Compound	Symmetry	System	Method	Remark	Formation enthalpy [eV]
TiMnIr₂Co₂Al₂	P-4m2, tetragonal	neutral Ti_Al center (site 2 of 2), 32-atom supercell, elemental reference states	MACE-MPA-0 (machine-learned potential)	-	0.4
AgSbO₃ (silver antimonate)	C2/m, monoclinic	neutral Hᵢ center, 30-atom supercell, elemental reference states	r2SCAN	-	0.3
Sc₅AsTe₅	C2/m, monoclinic	neutral Te_Sc center (site 1 of 3), 33-atom supercell, elemental reference states	HSE06	doubtful: it includes the strain energy of another functional's geometry	3.1
RuCoAl	F-43m, cubic	neutral V_Ru center, 24-atom supercell, elemental reference states	PET-OMat-S (machine-learned potential)	-	-0.4
Y8GaAl2	P-1	neutral Al vacancy, 33-atom cell, from the pure elements	r2SCAN	-	2.0
Ni2VPO7	Cm	neutral Ni vacancy, 33-atom cell, from the pure elements	r2SCAN+rVV10	-	3.6
ZrVO₄	P2/c, monoclinic	neutral v_Zr center, 24-atom supercell, elemental reference states	r2SCAN	-	9.0
Hf₄ZrSe₆Te₄	P3m1, trigonal	neutral Oᵢ center, 45-atom supercell, elemental reference states	r2SCAN+D3(BJ)	doubtful	-2.2
Mg5MnPt6	Immm	neutral Pt-on-Mg antisite (site 3 of 3), 24-atom cell, from the pure elements	r2SCAN+rVV10	doubtful: it includes the strain energy of another functional's geometry	1.5
Hf₃ZrS₆Se₂	P3m1, trigonal	neutral V_Hf center (site 2 of 3), 48-atom supercell, elemental reference states	PBEsol	doubtful: it includes the strain energy of another functional's geometry	7.4
MgAg₅Ga₆	C2/m, monoclinic	neutral Mg_Ga center (site 2 of 2), 36-atom supercell, elemental reference states	PET-OMAD-S (machine-learned potential)	-	-0.4
Ta₂Nb₂TiC₅	R3m, rhombohedral	neutral Ta_Nb center (site 1 of 2), 40-atom supercell, elemental reference states	SevenNet-l3i5 (machine-learned potential)	-	-0.2
Ta2Pd9Ni	P4/mmm	neutral Ni vacancy, 48-atom cell, from the pure elements	optPBE-vdW	doubtful: it includes the strain energy of another functional's geometry	0.4
SrCoRuGe2	I-4m2	neutral Co vacancy, 25-atom cell, from the pure elements	PBEsol	-	1.4
Hf₃Ru₂Ir	P4/mmm, tetragonal	neutral V_Ru center, 24-atom supercell, elemental reference states	r2SCAN	-	2.1
In6PAs4Sb	P3m1	neutral As vacancy (site 2 of 4), 36-atom cell, from the pure elements	r2SCAN	doubtful	2.9
Sc₅IrPt₄	P4/mmm, tetragonal	neutral V_Pt center (14-fold site), 40-atom supercell, elemental reference states	PBEsol	-	2.4
RuNi₃Si₄	R3, rhombohedral	neutral Ni_Ru center, 32-atom supercell, elemental reference states	HSE06	doubtful: it includes the strain energy of another functional's geometry	1.3
In₃Ga₃P₂As₄	P1, triclinic	neutral V_As center (site 3 of 4), 24-atom supercell, elemental reference states	PBEsol	-	1.9
Sc₃In₂AlN₆	P-3m1, trigonal	neutral V_In center, 36-atom supercell, elemental reference states	r2SCAN	-	5.4
Mg₂Ga₃AlO₈	C2/m, monoclinic	neutral V_Mg center, 28-atom supercell, elemental reference states	LDA	doubtful: it includes the strain energy of another functional's geometry	9.0
Y₄Rh₃Pd	P4/mmm, tetragonal	neutral Pd_Rh center (site 2 of 3), 32-atom supercell, elemental reference states	HSE06	doubtful: it includes the strain energy of another functional's geometry	0.0
Co₂PdNiTe₆	R3, rhombohedral	neutral V_Co center (next to 1 Pd and 6 Te), 30-atom supercell, elemental reference states	PBEsol	-	0.2
Sr₃PbTe₄	Pmmm, orthorhombic	neutral V_Pb center, 32-atom supercell, elemental reference states	MACE-MPA-0 (machine-learned potential)	-	1.7